Calculated properties

Compound  Functional  Remark  Log10 of the forward rate constant in s⁻¹ (200 °C)  Log10 of the forward rate constant in s⁻¹ (300 °C)  Log10 of the forward rate constant in s⁻¹ (400 °C)  Log10 of the backward rate constant in s⁻¹ (300 °C, per site at unit coverages)
the reaction RuCl* → Ru* + Cl* on Ru(0001)  harmonic transition-state theory on r²SCAN+rVV10//rev-vdW-DF2  the same calculation in rev-vdW-DF2 missed its lab check on barriers  8.2  8.9  9.4  7.9